Calculated properties

| crystal | symmetry | method | result |
|---|---|---|---|
| MnGa₂AsO₈ | Cmmm | r2SCAN+U | manganese electric field gradient (Vzz) 4.93 ×10²¹ V/m²; electric field gradient asymmetry η at the manganese nucleus 0.92; magnitude of e²qQ/h at the Mn site 39.3 MHz; position of the highest-frequency peak in the manganese NQR spectrum 10.5 MHz; gallium electric field gradient (Vzz) 5.80 ×10²¹ V/m²; electric field gradient asymmetry η at the gallium nucleus 0.22 |
| HfZrPd4In2 | P-6m2 | r²SCAN | formation enthalpy -0.68 eV per atom |
| Y4GeSb2Se | P2/m | r2SCAN+rVV10 | shear modulus 43.8 GPa; elastic modulus (E) 109 GPa; ν 0.24; ρ 5.76 g/cm³; modulus of hydrostatic compression 69.9 GPa; elastic anisotropy index Aᵁ 0.93 |
| Na₂Sc₂VO₆ | C2/m | r2SCAN+U | V atomic magnetic moment μ(V) 0.79 Bohr magnetons |
| La3In7 | Cmmm | r²SCAN | N(EF) 0.57 per eV per atom |
| Sr₃MgOs₂O₉ | P3̄m1 | r2SCAN shifted to the HSE06 gap | theoretical absorption edge offset above Eg 0.21 eV; direct absorption edge (α = 10 μm⁻¹) 2.82 eV; optical absorption coefficient for vertical transitions at a wavelength of 589 nm 0.00 per μm; theoretical maximum power conversion efficiency of a 0.5 μm thick solar cell from direct absorption 9.2 % |
| NaLiHfCl₆ | P3̄1c | r2SCAN+rVV10 shifted to the HSE06 gap | refractive index in the long-wavelength limit 1.78; ε∞ 3.17; index of refraction at 589 nm 1.81; static electronic birefringence 0.007; birefringence Δn at 589 nm 0.007; Abbe number Vd 33 |
| NaO₂ | Pbca | r²SCAN | saturation magnetic polarisation Js 0.31 T |